Simulation summary

Compound	Space group	Case	Theory	Remark	Result
α-AlF3(01-12) at its fivefold-coordinated site	-	ligand transfer F* + AlCl(CH3)2 → Cl* + AlF(CH3)2, which hands Cl to a top Al atom (originally bonded to 5 F; already with 2 Cl in place of as many F), cell area 1.92 nm²	ωB97M-V//r²SCAN+rVV10	r2SCAN+rVV10 missed its lab check on barriers; a higher saddle may lie on the way; a lower path may exist; other bonds change too; the barrier may be largely the molecule's release from another site; the ligand ends on another atom	overall activation energy with desorption included, taken as the largest climb from any state to a later one 2.73 eV
amorphous In-Ga-Zn oxide (In:Ga:Zn = 5:1:6)	-	O atom (bonded to 2 In and 2 Zn; 3.46 Å from the defect) at an O vacancy (charge +2; the missing O was bonded to 4 Zn; nearest metals Zn at 2.5 Å, Zn at 2.6 Å, Zn at 2.6 Å, Zn at 2.9 Å and Zn at 3.0 Å)	HSE06 on r²SCAN geometries	such values missed their lab check; a learned potential made the glass	NQCC C_Q for ¹⁷O 4.16 MHz
hydrolysis of the Ge–O bond of Ge(OH)3-OH in aqueous solution	-	associative reaction in pure water with 3 more waters included explicitly, alternative to the lowest route found	ωB97M-V/SMD//B3LYP-D4	this method missed its lab check	free energy of activation ΔG_act (25 °C, max. rise from reactants or any prior minimum) 62.9 kJ/mol
antipolar orthorhombic (Pbca) HfO2 with Gd on 6.25% of the cation sites and compensating vacancies on 1.56% of the O sites	-	clamped to the polar phase's (001) plane at 0% biaxial strain, in its own lowest orientation, one quasi-random Hf30Gd2O63 cell	PBEsol	not checked against measurements	energy relative to the polar orthorhombic Pca2_1 film -11.6 meV per formula unit
adsorbate-free Ta(110) surface	-	ordered monolayer of the thiol C11H24OS (R-SH → RS* + ½ H2, R = 11-hydroxyundecyl), grafting density 5.21 molecules/nm², 2 per simulation cell	rev-vdW-DF2	-	gauche defect count of the molecular tails 0 per cell; ⟨N_bonds⟩ (molecule–surface) 3.5 per molecule; mean d(S_mol–Ta_surf) 2.52 Å
3C-SiC	-	Fe-on-Si substitution, 3C polytype, charge 0, spin 2, about C3v symmetry, nucleus: Si with 4 C at 1.88 to 1.89 Å, 3.07 Å from the atom with the most spin, mean of 3 alike	r²SCAN on HSE06 geometries	may be spin-contaminated	net spin within the atom's Voronoi cell 0.012 electrons
individual Mn adatom on W(110) at +1.5% (tensile) in-plane biaxial strain	-	-	transition-state theory on PBEsol with r²SCAN+rVV10's prefactor	not checked against measurements	hopping rate per path in the easiest direction at 25 °C 260000 s⁻¹; hopping rate per path in the easiest direction at 100 °C 6.4e+06 s⁻¹; hopping rate per path in the easiest direction at 250 °C 2.6e+08 s⁻¹; hopping rate per path in the easiest direction at 400 °C 2e+09 s⁻¹
cubic InP	F-43m	vacancy–C complex (Va_P–C_P), charge +1, spin 1/2, about Cs symmetry, nucleus: In with 3 P at 2.52 Å, 4.43 Å from the atom with the most spin, mean of 2 alike	r²SCAN on HSE06 geometries	this charge is never the stable one	net spin within the atom's Voronoi cell 0.149 electrons
COH* → OH* + C* on θ-CuAl2(101) (Al/Cu termination)	-	-	harmonic transition-state theory on r²SCAN+rVV10//rev-vdW-DF2	the same calculation in rev-vdW-DF2 missed its lab check on barriers	decadic logarithm of the forward rate coefficient in s⁻¹ at 200 °C 11.9; decadic logarithm of the forward rate coefficient in s⁻¹ at 300 °C 12.1; decadic logarithm of the forward rate coefficient in s⁻¹ at 400 °C 12.3
B-Nb2O5	-	Pt-on-Nb substitution	HSE06	-	distance between Pt and its nearest neighbor O in the +2 charge state 1.91 Å; magnitude of the Pt displacement from its lattice site for defect charge +2 0.24 Å; distance between Pt and its nearest neighbor O in the +1 charge state 1.80 Å; magnitude of the Pt displacement from its lattice site for defect charge +1 0.23 Å; distance between Pt and its nearest neighbor O in the 0 charge state 1.90 Å; magnitude of the Pt displacement from its lattice site for defect charge 0 0.22 Å
outward diffusion of H at the Al-terminated NiAl(100) surface	-	the most weakly bound atom of an adsorbed layer of 10.6 H atoms/nm² (7 per cell), with the others left on the surface, from its most stable site 2.15 to 4.3 Å deep to that up to 2.15 Å deep	r²SCAN+rVV10 on rescaled rev-vdW-DF2 geometries	not checked against measurements	energy barrier for the entire pathway, neglecting zero-point vibrational energy 0.58 eV
low-density a-InGaZnO4 (5.53 g/cm³) with interstitial H	-	charge +1, hydroxyl O bonded to In at 2.09 and 2.18 Å, next O at 2.4 Å from H	r²SCAN	a learned potential made the glass; this method's wavenumbers just missed their lab check	harmonic wavenumber of the O–H stretching mode 3706 cm-1; d(O–H) 0.968 Å; Bader charge on H 0.58 e
HfSiO4 layer on the (001) surface of silicon	-	O atom (bonded to 2 Hf at 1.92 to 1.93 Å with an angle of 135°; 1.2 Å from the defect's centre; 2.5 Å into the amorphous HfSiO4 from the interface) at an O vacancy (charge 0; 2.8 Å into the amorphous HfSiO4 from the interface) in a stack	PBEsol ΔSCF on HSE06 geometries	atoms' shifts narrowly missed their lab check; one small model of the interface; includes a wider rearrangement of the stack; atoms move off their sites	O 1s binding energy shift relative to the average inside the defect-free amorphous HfSiO4 -1.13 eV; O 1s ΔBE (initial-state part, ref. mean BE inside a-HfSiO4 without the defect) -0.33 eV; core-hole relaxation contribution to the O 1s chemical shift vs. the defect-free a-HfSiO4 interior average -0.80 eV
amorphous In-Ga-Zn-O (In:Ga:Zn = 1:3:6)	-	O atom (bonded to 2 Ga and 1 Zn; 3.56 Å from the defect) at an O vacancy (charge 0; the missing O was bonded to 1 In, 1 Ga and 2 Zn; nearest metals In at 1.6 Å, Ga at 1.9 Å, Zn at 2.1 Å, Zn at 2.1 Å and Zn at 3.5 Å)	r²SCAN	such values missed their lab check; a learned potential made the glass	NQCC C_Q for ¹⁷O 4.16 MHz; asymmetry ηQ of the quadrupole coupling tensor 0.24
a-Ga2O3	-	Ga atom (bonded to 4 O; 2.40 Å from the defect) at interstitial H (charge -1; as a hydroxyl; nearest metals Ga at 2.4 Å, Ga at 2.4 Å, Ga at 2.9 Å, Ga at 3.3 Å and Ga at 3.4 Å)	r²SCAN	not checked against measurements; a learned potential made the glass; metals trap two of the electrons; includes a lasting rearrangement of the glass; without the cell's charged background, about 0.2 eV higher per unit of positive charge; with the core hole its sign may differ	initial-state ΔBE(Ga 1s) vs. the Ga mean in the defect-free film 0.34 eV; initial-state contribution to the Ga 1s binding energy shift, referenced to the same atom with no defect present 0.47 eV
dissociative electron ionisation of an isolated BH2(NiPr2) molecule into BH2⁺, neutral NiPr2 and 2 outgoing electrons	-	-	ωB97M-V//ωB97X-D3(BJ)	not checked against measurements	thermochemical threshold at 0 K 13.79 eV
IrSi	Pnma	MnP structure with b < a < c, under uniaxial tensile stress in the [001] direction	r²SCAN	-	lowest vibrational frequency of a small supercell strained 15% in tension (rigid translations removed, imaginary shown as negative) 1.51 THz
aqueous Si-C bond scission in Si(OH)2F-CH3 (low-k OSG cluster model) by 2 HF	-	with 3 extra waters treated explicitly, 1 mol L⁻¹ preassembled etchant, via an associative path other than the lowest path identified	PBE0-D3(BJ)/SMD//B3LYP-D4	this method missed its lab check	free energy of activation ΔG_act (25 °C, max. rise from reactants or any prior minimum) 151.8 kJ/mol
the gas-phase protolysis TaClI4 + HCl → TaCl2I3 + HI	-	-	PW6B95-D3(BJ)//ωB97X-D3(BJ)	the same calculation in ωB97M-V missed its lab check on activation energies	enthalpy of activation at 298 K (singlet pathway, from separated reactants) 10.8 kJ/mol
MgCl2(10-14)	-	reaction Mg* + 2 Cl* + 2 CH3COOH(g) → Mg vacancy + Mg(CH3COO)2(g) + 2 HCl(g) at a top Mg atom (originally bonded to 5 Cl), cell area 1.56 nm²	HSE06-D3(BJ)//r²SCAN+rVV10	r2SCAN+rVV10 missed its lab check on which materials etch	net reaction energy per atom removed 3.06 eV
HCHO* → CH2* + O* on Ru(0001) at a TMM precoverage of 2.9 nm⁻²	-	1.02 nm² cell, tmm: trimethylenemethane	harmonic transition-state theory on RPBE//rev-vdW-DF2	the reactant is unbound in this method, so this means little	decadic logarithm of the forward rate coefficient in s⁻¹ at 200 °C 1.4; decadic logarithm of the forward rate coefficient in s⁻¹ at 300 °C 3.4; decadic logarithm of the forward rate coefficient in s⁻¹ at 400 °C 4.9
amorphous In-Zn oxide (In:Zn = 1:3)	-	O atom (bonded to 1 In and 3 Zn; 3.86 Å from the defect) at interstitial H (charge +1; as a hydroxyl; nearest metals Zn at 2.4 Å, Zn at 2.5 Å, In at 2.6 Å, In at 2.7 Å and In at 2.7 Å)	r²SCAN	such values missed their lab check; a learned potential made the glass	NQCC C_Q for ¹⁷O 2.09 MHz; asymmetry ηQ of the quadrupole coupling tensor 0.43
ZrHfO4	Pc	Sc–C complex (Sc_Hf–C_O), polar orthorhombic phase, Hf and Zr in alternate (001) planes, charge -1, on the O site with 2 Hf at 2.04 to 2.13 Å and 1 Zr at 2.17 Å, atom: Sc with 6 O at 2.07 to 2.27 Å and 1 C at 2.20 Å, part of the defect	HSE06 ΔSCF on r²SCAN geometries	such values missed their lab check, which had only other elements	Sc 2p BE shift referenced to the scandium-on-hafnium defect with charge -1 -1.19 eV
gaseous Si(iBu)F3	-	name: trifluoro(isobutyl)silane	binary-encounter-Bethe (BEB) theory on G0W0 levels//ωB97X-D3(BJ)	not checked against measurements	peak position of the electron-impact ionization cross section 88 eV